Computed values

As measured, NiS2 (Pa-3) has a formation enthalpy of -131.4 kJ/mol, or -0.454 eV/atom (298 K).
Task: estimate the r2SCAN+rVV10 result for NiS2 in Fd-3m.
Answer: energy of formation -0.34 eV/atom

Task: estimate the r2SCAN result for intermetallic MnCd2 in #71.
Answer: energy of formation 0.09 eV/atom

Q: What does r2SCAN+rVV10 give for ordered Mg0.125Cd0.875Te2 in #81?
A: The energy of formation is -0.32 eV/atom.

Task: estimate the r2SCAN result for intermetallic Sr2Pt in #140.
Answer: energy of formation -0.63 eV/atom